Simulation summary

PtSi3As2 (P1) was studied in DFT (r2SCAN), where its constant-volume specific heat capacity at 298 K equals 0.301 J/g·K.
Within DFT (r2SCAN), monoclinic Fe1 P1 Se1 (P2_1/c, #14) is found to have a constant-volume specific heat capacity at 298 K of 0.388 J/g·K.
Within DFT (r2SCAN), SrMgO2 (Pnma) is found to have a constant-volume specific heat capacity at 298 K of 0.561 J/g·K.
Within DFT (r2SCAN), α-sodium molybdate is found to have a constant-volume specific heat capacity at 298 K of 0.660 J/g·K.
Within r2SCAN+rVV10, monoclinic C2H10CdCl4N2 (ethylenediammonium tetrachlorocadmate) (P2_1/c, #14) is found to have a constant-volume specific heat capacity at 298 K of 0.687 J/g·K.
triclinic Cd(CH4N2S)2(SCN)2·2H2O (P-1, #2) was studied in r2SCAN+rVV10, where its constant-volume specific heat capacity at 298 K equals 0.909 J/g·K.
Within r2SCAN+rVV10, tetragonal Al1 Cu2 In1 Te4 (I-4, #82) is found to have a constant-volume specific heat capacity at 298 K of 0.244 J/g·K.
hexagonal Nb3 S6 Y1 (P6_3/mcm, #193) was studied in DFT (r2SCAN), where its constant-volume specific heat capacity at 298 K equals 0.386 J/g·K.
Within r2SCAN+rVV10, alpha-mercurous molybdate is found to have a constant-volume specific heat capacity at 298 K of 0.249 J/g·K.
Within r2SCAN+rVV10, orthorhombic Ag3 Cs1 Ho2 Te5 (Cmcm, #63) is found to have a constant-volume specific heat capacity at 298 K of 0.189 J/g·K.
Within r2SCAN+U, monoclinic Cr1 F4 Na1 (P2_1/c, #14) is found to have a constant-volume specific heat capacity at 298 K of 0.818 J/g·K.
tetragonal Al2 S2 Se1 (I4_1md, #109) was studied in r2SCAN+rVV10, where its constant-volume specific heat capacity at 298 K equals 0.538 J/g·K.
Within DFT (r2SCAN), trigonal O6 Pd1 Sr1 Te1 (P312, #149) is found to have a constant-volume specific heat capacity at 298 K of 0.396 J/g·K.
manganese aluminate spinel (Fd-3m, #227) was studied in r2SCAN+U, where its constant-volume specific heat capacity at 298 K equals 0.696 J/g·K.
Within DFT (r2SCAN), rhombohedral Na1 S2 Tm1 (R-3m, #166) is found to have a constant-volume specific heat capacity at 298 K of 0.362 J/g·K.
Within DFT (r2SCAN), trigonal Fe1 Ge2 La6 S14 (P3, #143) is found to have a constant-volume specific heat capacity at 298 K of 0.355 J/g·K.